{"formula": "rock-salt carborundum", "sg": "Fm-3m", "xc": "LAK", "remark": "doubtful: it includes the strain energy of another functional's geometry", "ΔE (vs. R3m phase) [meV/atom]": 909.9}